Computed values

compound; case; functional; remark; integrated IR absorption intensity per cell, polarised along the surface normal [km/mol]
H-terminated Si(110) (apart from the reaction site); band of the bend of SiH bonded to three Si (2 modes per cell) at the reacting site after the step SiH2CH3* → SiH* + CH4(g) (at two bonded surface atoms (Si-SiH2CH3 and Si-H)), 1.3 nm² cell; r2SCAN+rVV10; "not checked against measurements; this method's intensities are noisy on Si and Ge, and weak ones by twofold or more; the product may have lower forms"; 2.8
bare α-quartz SiO2(0001), closed by siloxane bridges; "band of the antisymmetric Hf-N stretch of N bonded to two C and Hf (mixed with the rock of CH3 bonded to C; skeletal bend at N bonded to two C and Hf; 2 modes per cell) at the reacting site after the step Hf(NEtMe)4 → Hf(NEtMe)3* + NEtMe*, 1.4 nm² cell"; r2SCAN+rVV10; "not checked against measurements; the product may have lower forms"; 12